* CeMgTcN3 in P21/m: r2SCAN meta-GGA electron density of states mass 2.8 m_e, effective density of conduction states at 300 K 1.1e+20 per cm³, distance to the next conduction band 0.05 eV, hole mass 2.2 m_e, hole density of states mass 8.4 m_e, effective density of valence states at 300 K 6.1e+20 per cm³
* CsRbTiBr6 in P312: r2SCAN+rVV10 electron density of states mass 9.4 m_e, effective density of conduction states at 300 K 7.3e+20 per cm³, distance to the next conduction band 0.00 eV, hole mass 11 m_e, hole density of states mass 20 m_e, effective density of valence states at 300 K 2.2e+21 per cm³
* TlHgUBr6 in P-31c: r2SCAN+U electron density of states mass 20 m_e, effective density of conduction states at 300 K 2.3e+21 per cm³, distance to the next conduction band of its spin 0.00 eV, hole mass 3.9 m_e, hole density of states mass 3.4 m_e, effective density of valence states at 300 K 1.6e+20 per cm³
* C10H8AgCuN5O8 in P-1: r2SCAN+rVV10 electron density of states mass 10 m_e, effective density of conduction states at 300 K 8.5e+20 per cm³, distance to the next conduction band of its spin 0.22 eV, distance to the conduction bottom of the other spin 0.20 eV, hole mass 18 m_e, hole density of states mass 6.9 m_e
* K3NaCe3S8 in R-3m: r2SCAN+rVV10 electron density of states mass 42 m_e, effective density of conduction states at 300 K 6.8e+21 per cm³, distance to the next conduction band 0.00 eV, hole mass 5.9 m_e, hole density of states mass 8.5 m_e, effective density of valence states at 300 K 6.2e+20 per cm³
* Na3As-type Na3P: r2SCAN meta-GGA electron density of states mass 0.15 m_e, effective density of conduction states at 300 K 1.4e+18 per cm³, distance to the next conduction band 2.09 eV, hole mass 2.1 m_e, hole density of states mass 4.5 m_e, effective density of valence states at 300 K 2.4e+20 per cm³
* Tl2HgPuCl6 in R3: r2SCAN+rVV10 electron density of states mass 16 m_e, effective density of conduction states at 300 K 1.6e+21 per cm³, distance to the next conduction band of its spin 0.31 eV, distance to the conduction bottom of the other spin 1.04 eV, hole mass 3.0 m_e, hole density of states mass 2.3 m_e
* Rb5I4Cl in Immm: r2SCAN+rVV10 electron density of states mass 0.36 m_e, effective density of conduction states at 300 K 5.4e+18 per cm³, distance to the next conduction band 0.88 eV, hole mass 2.8 m_e, hole density of states mass 3.1 m_e, effective density of valence states at 300 K 1.3e+20 per cm³
* Sr3La4O9 in R3: r2SCAN meta-GGA electron density of states mass 0.63 m_e, effective density of conduction states at 300 K 1.3e+19 per cm³, distance to the next conduction band 0.99 eV, hole mass 3.5 m_e, hole density of states mass 4.1 m_e, effective density of valence states at 300 K 2.1e+20 per cm³
* PdC6N4H8Cl2 in P-1: r2SCAN+rVV10 electron density of states mass 7.2 m_e, effective density of conduction states at 300 K 4.8e+20 per cm³, distance to the next conduction band 1.63 eV, hole mass 4.6 m_e, hole density of states mass 9.6 m_e, effective density of valence states at 300 K 7.5e+20 per cm³
* double perovskite Sr2YbSbO6: r2SCAN meta-GGA electron density of states mass 18 m_e, effective density of conduction states at 300 K 2e+21 per cm³, distance to the next conduction band of its spin 0.00 eV, distance to the conduction bottom of the other spin 2.97 eV, hole mass 5.0 m_e, hole density of states mass 3.1 m_e
* NaMgNpBr6 in P-31c: r2SCAN+rVV10 electron density of states mass 24 m_e, effective density of conduction states at 300 K 3e+21 per cm³, distance to the next conduction band of its spin 0.00 eV, distance to the conduction bottom of the other spin 0.84 eV, hole mass 31 m_e, hole density of states mass 11 m_e
* Ba2BePaS5 in P21: r2SCAN+rVV10 electron density of states mass 0.76 m_e, effective density of conduction states at 300 K 1.7e+19 per cm³, distance to the next conduction band of its spin 0.25 eV, hole density of states mass 18 m_e, effective density of valence states at 300 K 1.9e+21 per cm³, distance to the next valence band of its spin 0.00 eV
* Ca2IrH5 in I4mm: r2SCAN meta-GGA electron density of states mass 1.0 m_e, effective density of conduction states at 300 K 2.6e+19 per cm³, distance to the next conduction band 1.42 eV, hole mass 1.3 m_e, hole density of states mass 2.5 m_e, effective density of valence states at 300 K 9.7e+19 per cm³
* VBr4 in P-42m: r2SCAN+U+rVV10 electron density of states mass 4.1 m_e, effective density of conduction states at 300 K 2.1e+20 per cm³, distance to the next conduction band of its spin 0.76 eV, hole mass 4.6 m_e, hole density of states mass 4.2 m_e, effective density of valence states at 300 K 2.2e+20 per cm³
* NH4F·NH3 in Pca21: r2SCAN+rVV10 electron density of states mass 0.56 m_e, effective density of conduction states at 300 K 1e+19 per cm³, distance to the next conduction band 2.06 eV, hole mass 14 m_e, hole density of states mass 14 m_e, effective density of valence states at 300 K 1.3e+21 per cm³